When tetragonal NbRuMo6 [P4/mmm] is calculated with PET-OMat-S (machine-learned potential) (remark: without LO-TO splitting), the top optical phonon is 254 cm-1.

When tetragonal Ba2Mg5Si3 [P4mm] is calculated with PET-MAD-S 1.6 (machine-learned potential) (remark: without LO-TO splitting), the top optical phonon is 337 cm-1.

When hexagonal AuSbO2 [P63/mmc] is calculated with optB88-vdW (remark: without LO-TO splitting), the top optical phonon is 581 cm-1.

We ran SevenNet-0 (machine-learned potential) on tetragonal Hf3WO8 [P-4m2] (remark: without LO-TO splitting) and found that its top optical phonon is 613 cm-1.

We ran HSE06 on tetragonal Ag5Sn2 [P4/mmm] (remark: without LO-TO splitting) and found that its top optical phonon is 147 cm-1.

We ran PBEsol on triclinic AgGaCl3Br [P1] (remark: without LO-TO splitting) and found that its top optical phonon is 351 cm-1.

We ran PET-OMAD-S (machine-learned potential) on NbRu4Al3 [P4/mmm] (remark: without LO-TO splitting) and found that its top optical phonon is 351 cm-1.

We ran EAM (force field) on tetragonal Pt4PdNi5 [P4/mmm] (remark: without LO-TO splitting) and found that its top optical phonon is 249 cm-1.